Compound; Symmetry; System; experiment; Functional; Remark; Result
SnGaH5; Immm; -; -; optB88-vdW; -; electronic density of states near the Fermi level (within about 0.2 eV) 0.158 states/eV per atom
WRu6Si5; Cmmm; -; -; r2SCAN; -; formation enthalpy -0.41 eV per atom
SrZn7O8; P3m1; -; -; MS0; doubtful: it includes the strain energy of another functional's geometry; formation enthalpy -1.62 eV per atom
Cu2AgInTiSe4; P-42m; -; -; r2SCAN; -; directional harmonic mean hole mass ⟨1/mh*⟩⁻¹ 1.221 m₀
Nb2SeS; Cm; -2% biaxial strain in the (001) plane; -; r2SCAN; -; "electronic density of states near the Fermi level (within about 0.4 eV) 0.605 states/eV per atom; E_strained − E_unstrained 14.80 meV atom⁻¹; half-trace of the in-plane stress tensor (compression negative) -6.896 GPa"
RuRh2Al3; P-3m1; -; -; HISS; -; calculated energy band gap 0.00 eV
Cu4ZnGa3; R-3m; -; -; PBEsol; -; electronic density of states near the Fermi level (within about 0.2 eV) 0.288 states/eV per atom
RhCu4Al5; C2/m; +4.5% biaxial strain in the (010) plane, other dimensions held; -; r2SCAN+rVV10; -; "electronic density of states near the Fermi level (within about 0.2 eV) 0.287 states/eV per atom; E_strained − E_unstrained 51.29 meV atom⁻¹; half-trace of the in-plane stress tensor (compression negative) 11.72 GPa"
Cr2AuSe4; Fd-3m; -; -; r2SCAN; -; "elastic constant C44 23.76 GPa; maximum site-projected spin moment 3.017 μ_B; Poisson's ratio (Hill) 0.388; longitudinal wave velocity of the polycrystalline aggregate 3.940 km/s; shear sound speed (polycrystalline) 1.685 km/s; Debye temperature derived from elastic moduli 204.0 K"
Mg6MnAs2; P-62m; P-62m-ordered, unlike-pair fraction 42%; -; PBEsol; not the ground state; "electronic density of states near the Fermi level (within about 0.4 eV) 0.480 states/eV per atom; spin polarisation near the Fermi level -25.45 %; maximum site-projected spin moment 3.367 μ_B; relative energy taking the P-62m atomic ordering with 50% unlike-species pairs as zero 13.71 meV atom⁻¹"
corundum-type V2O3; R-3c; -1% biaxial strain in the (11-20) plane; unstrained V2O3 (R-3c): ordered moment = 1.2 μB (for V); HSE06; -; maximum site-projected spin moment 1.897 μ_B
InGa4P3Sb2; Imm2; +1.6% [001] uniaxial strain; -; PBEsol0; -; calculated smallest valence-to-conduction band gap at the same k-point 1.270 eV